ordered Ge0.5Si0.5C in R3m
functional: PET-OMAD-S (machine-learned potential)
minimum optical phonon frequency ω_min at the Γ point (imaginary modes negative): 189.2 cm⁻¹

Ga5AlAs6 (gallium aluminum arsenide) in Cm
functional: PBEsol
minimum optical phonon frequency ω_min at the Γ point (imaginary modes negative): 53.57 cm⁻¹

ReMoWS9 (rhenium molybdenum tungsten sulfide) in P3m1
functional: PET-MAD-S 1.6 (machine-learned potential)
minimum optical phonon frequency ω_min at the Γ point (imaginary modes negative): -63.61 cm⁻¹

Ti-Ir-Au compound Ti4IrAu3 in P4/mmm
functional: MACE-MPA-0 (machine-learned potential)
minimum optical phonon frequency ω_min at the Γ point (imaginary modes negative): -77.18 cm⁻¹

Li2PbNAs in P4/mmm, +1% biaxial strain in the (001) plane
functional: optB88-vdW
minimum optical phonon frequency ω_min at the Γ point (imaginary modes negative): -40.19 cm⁻¹

Mo-Co-Al compound MoCoAl in P31m
functional: MACE-MPA-0 (machine-learned potential)
minimum optical phonon frequency ω_min at the Γ point (imaginary modes negative): 67.79 cm⁻¹

ordered Cd0.5Zn0.5Te in R3m, -3.6% isotropic strain within the (0001) plane
functional: PBE
minimum optical phonon frequency ω_min at the Γ point (imaginary modes negative): 31.31 cm⁻¹

YScN2 (yttrium scandium nitride) in P4/mmm, strained +3.6% in shear between [001] and [110]
functional: PBE
minimum optical phonon frequency ω_min at the Γ point (imaginary modes negative): -161.6 cm⁻¹

ordered Hf0.25Ti0.75 in P4/mmm
functional: PBE
minimum optical phonon frequency ω_min at the Γ point (imaginary modes negative): 97.15 cm⁻¹

Pb2HfTiO6 (lead hafnium titanium oxide) in I4mm, P = 7.5 GPa
functional: r²SCAN
minimum optical phonon frequency ω_min at the Γ point (imaginary modes negative): -72.12 cm⁻¹
mean clamped-ion dielectric constant: 6.288
n∞ (orientational average): 2.507
birefringence (ne − no): -0.038

In2GaAs3 (indium gallium arsenide) in Imm2, in the In2GaP3 lattice
functional: PBEsol
minimum optical phonon frequency ω_min at the Γ point (imaginary modes negative): 36.53 cm⁻¹

Mg2AsF in R3m
functional: LDA
remark: doubtful
minimum optical phonon frequency ω_min at the Γ point (imaginary modes negative): -109.0 cm⁻¹